Q: What does HSE give for the (10-10) surface of Ni2Cu3Al3 (P-62m) (11.2 Å film)?
A: The average DOS within approximately ±0.2 eV of the Fermi level is 0.321 states/eV per atom.

Task: estimate the HSE result for substitutional aluminum on the mercury site (site 4 of 4) in Hg₄Zn₃Te₇ (Cm) (1 in 12).
Answer: computed maximum gap around the Fermi energy 0.457 eV and computed HOMO-LUMO energy gap ΔEHL 0.000 eV

Q: What does HISS+SOC give for the (001) surface of AgPbAsS₃ (P2₁/c) (7.3 Å film)?
A: The computed bandgap energy is 2.14 eV.

Q: What does GGA-PBEsol give for substitutional sulfur on the tellurium site (site 2 of 3) in Zn₂SeTe (Cm) (1 in 9)?
A: The computed maximum gap around the Fermi energy is 0.837 eV and the computed HOMO-LUMO energy gap ΔEHL is 0.837 eV.
Measurements on undoped ZnSe0.5Te0.5 (alloy, F-43m) find a band gap of 2.3 eV.

Q: What does r²SCAN give for In₄GaAs₄Sb (Cm)?
A: The computed bandgap energy is 0.00 eV.

Q: What does HSE12 give for substitutional bismuth on the iridium site in Nb₃Ir (Pm3̄n) (1 in 8)?
A: The average DOS within approximately ±0.4 eV of the Fermi level is 0.547 states/eV per atom.

Task: estimate the GGA-PBEsol result for substitutional tellurium on the bromine site in Rb₂SeBr₄ (I4/mmm) (1 in 16).
Answer: substitution energy E_sub 1.92 eV

Task: estimate the r²SCAN result for InCu3Ni2Sn2 (C2/m).
Answer: volume per atom 15.2 Å3/atom

Q: What does HSE give for MgAg2SnTeSe3 (Cm)?
A: The mixing enthalpy with respect to I4̄2m MgAg₂SnTe₄ and I4̄2m MgAg₂SnSe₄ is 6.404 meV per atom.

Task: estimate the LDA result for substitutional chlorine on the fluorine site (site 2 of 3) in SbAuF₆ (P1̄) (1 in 24) (remark: doubtful: it includes the strain energy of another functional's geometry).
Answer: substitution energy E_sub 1.22 eV

Q: What does HSE give for the (101̄0) surface of MgSc₂B₆ (P6/mmm) (14.0 Å film) (remark: doubtful)?
A: The work function φ is 3.80 eV.

Task: estimate the GGA-PBEsol result for substitutional iridium on the platinum site in L10 NiPt (1 in 16).
Answer: substitution energy E_sub 0.42 eV

Q: What does LDA+U give for a sheet of CoTeI (C2/m) (1 layer)?
A: The computed direct gap Eg,dir is 1.193 eV.

Q: What does B3LYP give for Bi4SeTe5 (P2/m)?
A: The median ħω of optical transitions is 2.871 eV.

Task: estimate the PET-OMat-S (machine-learned potential) result for Ca2Pd3Ag (R-3m).
Answer: E_form -0.62 eV atom⁻¹

Task: estimate the AM05 result for the (112̄0) surface of MgTi₂C (R3̄m) (6.1 Å film).
Answer: computed bandgap energy 0.00 eV

Q: What does vdW-DF3-opt1 give for a film, in (111) orientation, of Rb₂ZrBr₆ (about 12 Å thick (on the ordered crystal's own axes), with Cs for the outermost Rb)?
A: The valence band maximum below the vacuum level is 6.28 eV.

Q: What does GGA-PBEsol give for substitutional cadmium on the zinc site (next to 1 Rh, 9 Ti and 4 Zn) in Ti₃RhZn₂ (P4mm) (1 in 8)?
A: The average DOS within approximately ±0.4 eV of the Fermi level is 0.805 states/eV per atom.

Q: What does HSE give for AgCu₂PS₄ (I4̄2m)?
A: The computed maximum gap around the Fermi energy is 2.540 eV and the computed HOMO-LUMO energy gap ΔEHL is 2.540 eV.

Task: estimate the v2-sregTM result for the (101) surface of Mg₂Y₃Sc (P4/mmm) (7.0 Å film).
Answer: computed bandgap energy 0.00 eV

Task: estimate the PBEsol+DMFT result for a vanadium substitutional in gold (Fm3̄m) (1 in 27).
Answer: largest lasting magnetic moment of any d shell in the paramagnetic regime 3.231 μB and largest equal-time local magnetic moment of any d shell 3.412 μB

Q: What does r²SCAN give for the (100) surface of Ta₄In (C2/m) (13.5 Å film)?
A: The ⟨dNN⟩ is 2.833 Å, the height difference between the highest and lowest nuclei in the film is 11.73 Å and the shortest interatomic distance is 2.788 Å.

Task: estimate the WC result for the (100) surface of In₄AlPSb₄ (Imm2) (8.9 Å film) (remark: doubtful: it includes the strain energy of another functional's geometry).
Answer: surface energy per unit area 0.47 J m⁻²

Task: estimate the GGA-PBEsol result for a neutral missing actinium atom in NaAcFeH₆ (P3m1) (54-atom cell).
Answer: total spin magnetic moment of the cell 3 μB and maximum local spin moment 0.610 μB